* AlN(10-10) (bare), band of the symmetric N-C stretch of CH3 bonded to N (the higher in wavenumber of 2 such; 3 modes per cell) at the reacting site after the step Hf(NMe2)4 → Hf(NMe2)3* + NMe2*, 0.9 nm² supercell: r²SCAN+rVV10 (remark: the product may have lower forms) harmonic wavenumber of the band's lowest mode 935 cm-1, harmonic wavenumber of the band's highest mode 958 cm-1, harmonic wavenumber (as seen by a field normal to the surface) 956 cm-1, harmonic wavenumber (as seen by a field parallel to the surface) 947 cm-1
* h-BN (No. 194), Mg-for-B substitution, at the measured lattice, charge +1, spin 1, about C3v symmetry, nucleus: B with 3 N at 1.44 to 1.45 Å, 3.82 Å from the atom with the most spin, mean of 3 alike: HSE06 (remark: in a test radical the isotropic part was over 25% off the all-electron value) isotropic ¹¹B hyperfine coupling a -0.84 MHz, axial ¹¹B hyperfine coupling b (A∥ = a + 2b) 0.25 MHz
* amorphous In-Zn oxide (In:Zn = 1:3), O atom (bonded to 1 In and 2 Zn; 3.81 Å from the defect) at two interstitial H from a split H2 (charge 0; as one H on metal and a hydroxyl; the metals nearest to either H are Zn at 1.6 Å, Zn at 2.3 Å, Zn at 2.4 Å, Zn at 2.4 Å and Zn at 2.6 Å): HSE06 on r²SCAN geometries (remark: such values missed their lab check; a learned potential made the glass) quadrupole coupling C_Q of ¹⁷O 2.57 MHz
* SiMe3(NMe2) adsorbed on bare GaP(110), coverage 0.80 per nm², intact: r²SCAN+rVV10 deformation energy of the surface 0.46 eV, deformation energy of the adsorbate 0.30 eV, interaction energy of the deformed adsorbate and surface -1.87 eV, nonlocal dispersion term of the adsorption energy -0.48 eV
* sapphire (Al2O3), Zn-for-Al substitution neighboring a Ga-for-Al substitution, charge 0, spin 1/2, about C1 symmetry, nucleus: Ga with 6 O at 1.89 to 2.09 Å, part of the defect, 4.26 Å from the atom with the most spin: r²SCAN on HSE06 geometries (remark: HSE06, which gave the structure, may spread the hole too far) quadrupole coupling eQVzz/h of ⁶⁹Ga 9.11 MHz, net spin on the atom (in its Voronoi cell) -0.001 electrons
* unfunctionalized (0001) face of hexagonal La2O3, surface O atom (bonded to 4 La; 0.7 Å below the adsorbate-free surface's top heavy atom) beside reacted SiHMe3 (split into C3H9Si (on O) and H (on La)), surface coverage 0.83 nm⁻²: r²SCAN on r²SCAN+rVV10 geometries (remark: other products may be lower) Bader charge of O (ground state) -1.36 e
* Ru at the coincidence interface of Ir(111) with N-terminated WC-type TaN(0001), one solute atom per 1.02 nm², matched at 16:13 surface cells, rotated by 13.9°, TaN strained by 2.7% and 2.7%: r2SCAN (remark: not checked against measurements; an idealized interface, with no sites tried inside the TaN; the fracture surfaces are metastable) free-surface segregation energy from a substitutional site in bulk Ir (negative if bound) (solute on the Ir fracture surface) -0.10 eV
* gas-phase DI process e⁻ + BCl2(NiPr2) → 2e⁻ + BCl2⁺ + NiPr2: B2GP-PLYP-D3(BJ)//ωB97X-D3(BJ) (remark: not checked against measurements) thermochemical threshold energy at 0 K 12.51 eV
* magnesium at the Σ7 (321)[-111] symmetric tilt grain boundary in fcc iridium, solute coverage of one atom per 0.83 nm²: PBEsol (remark: only its sign in r2SCAN was checked against measurements) Rice-Wang change in the work of separation per solute atom (negative if embrittling) (solute at its most stable site on either fracture surface) -1.72 eV
* surface step Ni(CH2CHCH2)2(ads) → Ni(CH2CHCH2)(ads) + CH2CHCH2(ads) on Ni/Si-terminated NiSi(111) with a preadsorbed CH2CHCH2 coverage of 1.7 nm⁻², 1.16 nm² surface supercell: optB88-vdW//rev-vdW-DF2 (remark: the same calculation in rev-vdW-DF2 missed its lab check on clean surfaces' barriers; the layer rearranges into a higher form than its reference, and a lower one may exist; it binds differently on the clean surface) energy of the transition state less that on the clean surface, both relative to the gas 0.55 eV
* unsupported 6-cation-layer ZrO2 (101) slab cleaved from the tetragonal P42/nmc phase, a × b × c = 3.6 × 3.6 × 5.2 Å for indexing, unterminated, 1 Ce_Zr in a 45 Å² surface cell, dopants in the sub-surface cation layer: one-shot HSE06 on r²SCAN+rVV10 orbitals and geometries (remark: not checked against measurements) solution energy (taking up fluorite CeO2 and giving off monoclinic ZrO2) 0.226 eV per Ce
* splitting of adsorbed SiI2OCH3 into adsorbed SiIOCH3 and one iodine adatom on the silicon-terminated (210) face of HfSi (axis lengths b < c < a): RPBE//rev-vdW-DF2 (remark: not checked against measurements) reaction energy (each species adsorbed separately) -0.18 eV
* cluster of 4 Mg atoms on Si(111) with each top Si atom bonded to one CH3, putative global minimum, unreacted with the surface: PBEsol (remark: the same calculation in r2SCAN+rVV10 missed its lab check) binding energy per atom against isolated adatoms (positive if bound) 0.43 eV, energy to detach one atom as an isolated adatom 1.00 eV, energy per atom relative to the bulk metal 1.23 eV, binding energy per atom against free atoms (positive if bound) 0.49 eV, energy to split into adsorbed clusters of 2 and 2 atoms 1.37 eV
* amorphous mixed oxide of indium, gallium and zinc in the atomic proportions 5:1:6, Zn atom (bonded to 4 O; 3.73 Å from the defect) at an O vacancy (charge 0; the missing O was bonded to 2 In and 2 Zn; nearest metals In at 1.8 Å, In at 1.9 Å, Zn at 2.0 Å, Zn at 2.6 Å and Ga at 3.7 Å): r2SCAN (remark: such values missed their lab check; a learned potential made the glass) quadrupole coupling C_Q of ⁶⁷Zn 18.1 MHz, field-gradient asymmetry η 0.60
* gaseous CF3Br, name: bromotrifluoromethane: G0W0@ωB97X-D3(BJ)//ωB97X-D3(BJ) binding energy of occupied level 1 (counted from the highest, with levels of like energy grouped) 11.9 eV, binding energy of occupied level 2 (counted from the highest, with levels of like energy grouped) 14.2 eV, binding energy of occupied level 3 (counted from the highest, with levels of like energy grouped) 16.0 eV, binding energy of occupied level 4 (counted from the highest, with levels of like energy grouped) 16.6 eV, binding energy of occupied level 5 (counted from the highest, with levels of like energy grouped) 17.6 eV, binding energy of occupied level 6 (counted from the highest, with levels of like energy grouped) 19.9 eV
* reaction Ti(CH3NCH2)(N(CH3)2)2(Cp)* → Ti(N(CH3)2)2(Cp)* + CH3NCH2* on Si-terminated TiSi(210) (axes b < c < a): r²SCAN+rVV10//rev-vdW-DF2 (remark: this method puts whole depositions too far uphill) reaction energy (each species adsorbed separately) -1.38 eV
* bare (110)-oriented tungsten surface, Cl atom (bonded to 3 W of the surface) of the adsorbed product of the step BCl3 → BCl2* + Cl*, surface coverage 0.88 nm⁻²: PBEsol ΔSCF on r²SCAN+rVV10 geometries (remark: its lab check passed, but had no case like this; the product may have lower forms) core-level Cl 2p3/2 binding energy (from the Fermi level, calibrated to one measured line) 199.71 eV
* amorphous HfO2 on an amorphous SiO2 substrate, Hf atom (bonded to 6 O at 2.01 to 2.22 Å; 4.2 Å from the defect's centre; 1.5 Å into the amorphous HfO2 from the interface) at interstitial O (charge -2; 0.3 Å into the amorphous SiO2 from the interface) in a stack: HSE06 ΔSCF (remark: atoms' shifts narrowly missed their lab check; one small model of the interface; includes a wider rearrangement of the stack; atoms move off their sites; the frozen core made Hf's shifts 21% too large in test molecules) core-level Hf 4f binding-energy shift (relative to the mean line inside the amorphous HfO2 without the defect) -0.51 eV
* amorphous mixed oxide of indium, gallium and zinc in the atomic proportions 1:1:4, In atom (bonded to 6 O; to 5 O without the defect; 2.84 Å from the defect) at an O vacancy (charge +2; the missing O was bonded to 2 In and 2 Zn; nearest metals Zn at 2.2 Å, Zn at 2.2 Å, Ga at 2.7 Å, In at 2.8 Å and In at 2.9 Å): r2SCAN (remark: not checked against measurements; a learned potential made the glass; without the cell's charged background, about 0.2 eV higher per unit of positive charge; with the core hole its sign may differ) initial-state In 1s binding-energy shift (relative to its element's mean in the defect-free film) 0.06 eV, initial-state In 1s binding-energy shift (relative to the same atom without the defect) 0.36 eV
* PtAl2 (No. 225), Cl-for-Pt substitution: RPBE (remark: not checked against measurements) formation energy relative to that of Cl's most stable site (extreme Pt-rich limit, where a native defect costs no energy) 0.10 eV
* Sb2Te3, Te knock-on, tetradymite structure, 6 bonded Sb neighbours, 140-atom simulation cell, 0 K, lattice from r2SCAN+rVV10, PKA velocity along [0.61 -1 0.39 -0.08], misaligned 37° from the nearest bond direction, straight-line closest approach 1.6 Å to the Te atom 4.0 Å downstream, single MD trajectory after a 20.6 eV recoil: r²SCAN molecular dynamics distance of the struck atom from its site (at 7.03 fs) 0.39 Å, distance of the struck atom from its site (at 11.11 fs) 0.62 Å, distance of the struck atom from its site (at 17.35 fs) 0.95 Å, distance of the struck atom from its site (at 23.87 fs) 1.29 Å, distance of the struck atom from its site (at 35.93 fs) 1.84 Å, distance of the struck atom from its site (at 52.87 fs) 2.47 Å
* one adsorbed Ag atom on a (0001)-oriented Ru substrate compressed by 1.5% along both in-plane directions: transition-state theory on PBEsol with r²SCAN+rVV10's prefactor (remark: not checked against measurements; only a scale, as the barrier is under 3 kT) rate per path of hopping in the easiest direction (25 °C) 7.5e+10 s⁻¹, rate per path of hopping in the easiest direction (100 °C) 1.3e+11 s⁻¹, rate per path of hopping in the easiest direction (250 °C) 2.4e+11 s⁻¹, rate per path of hopping in the easiest direction (400 °C) 3.4e+11 s⁻¹
* m-HfO2, interstitial Cu neighboring a Sn-for-Hf substitution, charge 0, spin 1/2, about C1 symmetry, nucleus: O with 1 Sn at 2.15 Å and 3 Hf at 2.15 to 2.23 Å, 2.15 Å from the atom with the most spin: HSE06 (remark: this charge is never the stable one) isotropic ¹⁷O hyperfine coupling a -43.6 MHz, axial ¹⁷O hyperfine coupling b (A∥ = a + 2b) -8.17 MHz, quadrupole coupling eQVzz/h of ¹⁷O -1.50 MHz, field-gradient asymmetry η 0.46, net spin on the atom (in its Voronoi cell) 0.057 electrons, net s spin on the atom (in its PAW sphere) 0.005 electrons
* zinc- and germanium-codoped wurtzite GaN, with 12.5% and 12.5% of cation sites occupied, respectively, fully relaxed, single Ga36Zn6Ge6N48 SQS: LDA (remark: the same calculation in r2SCAN+rVV10 missed its lab check) optical permittivity perpendicular to c 5.94, optical permittivity along c 6.17